First-principles data

| formula | space group | case | theory | remark | result | experiment |
|---|---|---|---|---|---|---|
| As2Sb2Se3Te3 | Cm | sheet, 1 layer | DFT-LDA | - | formation energy per atom 0.07 eV/atom | - |
| (0001)-oriented hexagonal lanthana surface | - | film 18.5 angstroms in thickness | DFT-LDA | - | CBM depth below vacuum 2.08 eV | La2O3 (P-3m1): electron affinity = 1.9 eV |
| (11-20)-oriented InGa4P3As2 surface | R3m, #160 | film 6.0 angstroms in thickness | GGA-PBE | - | calculated smallest direct gap 0.684 eV | - |
| Y2Sc2AlN5 | Cm, #8 | - | vdW-DF-cx | doubtful: it includes the strain energy of another functional's geometry | formation energy per atom -2.00 eV/atom | - |
| InGa3SeS3 | P3m1, #156 | P substituting for Se, 1 in every 4 substituted | DFT-LDA | doubtful: it includes the strain energy of another functional's geometry | substitution energy E_sub 1.50 eV | - |
| YScN2 | C2/m, #12 | Ti substituting for Y, 25% Ti doping | GGA-PBE | - | a-axis lattice constant 10.84 Å; b lattice parameter 3.274 Å; lattice parameter c 5.691 Å; mean dopant–neighbour distance over the 6 closest atoms 2.233 Å; per-atom volume change ΔV/V0 -5.519 % | - |
| LaYAl2O6 | Imm2, #44 | neutral Y-on-La antisite, 60-atom supercell | GGA-PBE | - | average outward displacement of the defect's nearest neighbors -0.041 Å; maximum host-atom displacement 0.121 Å | - |
| (1 0 0)-oriented perovskite calcium manganate surface | Pnma, #62 | film 10.6 angstroms in thickness | DFT-LDA | not the ground state; doubtful: it includes the strain energy of another functional's geometry | specific surface energy 1.48 J m⁻² | - |